DFT results

Q: What does r2SCAN+rVV10 give for the reaction O-H* + HfCl4 → O-HfCl3* + HCl at a full inhibitor layer of benzoic acid (bound by PhCOOH + OH* → C7H5O2* + H2O; 3.4 per nm²) on amorphous SiO2 with 4.1 OH/nm² (1.45 nm² of surface per supercell) (remark: one patch of a glass that a learned potential made; the slab has a lower form)?
A: The atoms-in-molecules (AIM) charge of the reacting O atom at the transition state is -1.50 e, the atoms-in-molecules (AIM) charge of the reacting H atom at the transition state is 0.41 e, the atoms-in-molecules (AIM) charge of the reacting Hf atom at the transition state is 2.52 e and the atoms-in-molecules (AIM) charge of the reacting Cl atom at the transition state is -0.40 e.

Q: What does r2SCAN+rVV10 give for the reaction Ru(dmbd)(CO)3 → Ru(dmbd)(CO)2* + CO (Ru(dmbd)(CO)3 = tricarbonyl(2,3-dimethylbutadiene)ruthenium) on (-111) facet of monoclinic HfO2 bearing 2.3 terminal and 2.3 bridging hydroxyl (OH) groups per square nanometer (1.31 nm² of surface per supercell)?
A: The atoms-in-molecules (AIM) charge of the reacting O atom at the transition state is -1.25 e, the atoms-in-molecules (AIM) charge of the reacting Ru atom at the transition state is 0.88 e and the atoms-in-molecules (AIM) charge of the reacting C atom at the transition state is 1.12 e.

Q: What does r2SCAN+rVV10 give for the reaction Ru(dmbd)(CO)2* + H2 → Ru(dmbd)(CO)2(H2) (which leaves the surface) on hydroxylated monoclinic ZrO2(-111), with 4.5 bridging OH per nm², carrying the product of Ru(dmbd)(CO)3 → Ru(dmbd)(CO)2* + CO (1.33 nm² of surface per supercell)?
A: The atoms-in-molecules (AIM) charge of the reacting O atom at the transition state is -1.27 e and the atoms-in-molecules (AIM) charge of the reacting Ru atom at the transition state is 0.80 e.

Q: What does r2SCAN+rVV10 give for the reaction [CH3O]* + Mo(CO)6 → [CH3O]Mo(CO)5* + CO at a full inhibitor layer of trimethoxy(phenyl)silane (bound by SiPh(OMe)3 → SiC8H11O2* + CH3O*; 1.1 per nm²) on clean TiN(100) (1.78 nm² of surface per supercell) (remark: an unconfirmed saddle)?
A: The atoms-in-molecules (AIM) charge of the reacting O atom at the transition state is -1.17 e, the atoms-in-molecules (AIM) charge of the reacting Mo atom at the transition state is 1.48 e and the atoms-in-molecules (AIM) charge of the reacting C atom at the transition state is 0.73 e.

Task: estimate the r2SCAN+rVV10 result for the reaction [C4H11O3P]* + Ru(tmm)(CO)3 → [C4H11O3P]Ru(tmm)(CO)2* + CO (Ru(tmm)(CO)3 = tricarbonyl(trimethylenemethane)ruthenium) at a full inhibitor layer of butylphosphonic acid (bound by BuPO3H2 + OH* → PC4H10O3* + H2O; 3.8 per nm²), less one molecule per cell, on model ruthenium native oxide, disordered RuO2 on Ru(0001), OH density 3.8 per nm² (1.57 nm² of surface per supercell) (remark: an unconfirmed saddle; one patch of a glass that a learned potential made; the reference layer relaxed to a lower form).
Answer: atoms-in-molecules (AIM) charge of the reacting O atom at the transition state -1.48 e, atoms-in-molecules (AIM) charge of the reacting Ru atom at the transition state 1.00 e and atoms-in-molecules (AIM) charge of the reacting C atom at the transition state 1.17 e

Q: What does r2SCAN+rVV10 give for the reaction Ru(tmm)(CO)3 → RuC7H6O3* (in which the surface's O-H bond parts; Ru(tmm)(CO)3 = tricarbonyl(trimethylenemethane)ruthenium) at a full inhibitor layer of (dimethylamino)trimethylsilane (bound by SiMe3(NMe2) + H* → SiC3H9* + C2H7N; 2.8 per nm²), less one molecule per cell, on ZnO(0001) (wurtzite, hydroxylated, bridging OH 5.6/nm²) (1.44 nm² of surface per supercell) (remark: the polar slab has an unscreened field)?
A: The atoms-in-molecules (AIM) charge of the reacting O atom at the transition state is -1.20 e, the atoms-in-molecules (AIM) charge of the reacting H atom at the transition state is 0.42 e and the atoms-in-molecules (AIM) charge of the reacting C atom at the transition state is 1.36 e.

Task: estimate the r2SCAN+rVV10 result for the reaction O-H* + MoO2Cl2 → O-MoO2Cl* + HCl at a full inhibitor layer of pinacolborane (bound by HBpin + H* → BC6H12O2* + H2; 2.7 per nm²), less one molecule per cell, on amorphous Al2O3 with 7.2 OH/nm² (1.11 nm² of surface per supercell) (remark: one patch of a glass that a learned potential made; the slab has a lower form).
Answer: atoms-in-molecules (AIM) charge of the reacting O atom at the transition state -1.29 e, atoms-in-molecules (AIM) charge of the reacting H atom at the transition state 0.50 e, atoms-in-molecules (AIM) charge of the reacting Mo atom at the transition state 2.57 e and atoms-in-molecules (AIM) charge of the reacting Cl atom at the transition state -0.57 e

Q: What does r2SCAN+rVV10 give for the reaction Mo(MeCp)(CO)2(NO) → Mo(MeCp)(CO)(NO)* + CO (Mo(MeCp)(CO)2(NO) = dicarbonyl(methylcyclopentadienyl)(nitrosyl)molybdenum) on amorphous Ta2O5 with 4.7 OH per nm² (1.27 nm² cell) (remark: one patch of a glass that a learned potential made; other bonds change too; the slab has a lower form)?
A: The atoms-in-molecules (AIM) charge of the reacting O atom at the transition state is -1.24 e, the atoms-in-molecules (AIM) charge of the reacting Mo atom at the transition state is 1.74 e and the atoms-in-molecules (AIM) charge of the reacting C atom at the transition state is 1.07 e.

Task: estimate the r2SCAN+rVV10 result for the reaction Mo(C6H6)* + H2 → MoH(C6H6)* + H* (with that H on an atom that held the fragment) on amorphous WO3 with 4.1 OH per nm² (a model of tungsten's native oxide), carrying the product of Mo(C6H6)2 → Mo(C6H6)* + C6H6 (1.46 nm² of surface per supercell) (remark: its electronic state is in doubt; one patch of a glass that a learned potential made; the precursor's own reaction is doubtful).
Answer: atoms-in-molecules (AIM) charge of the reacting O atom at the transition state -1.19 e and atoms-in-molecules (AIM) charge of the reacting Mo atom at the transition state 1.56 e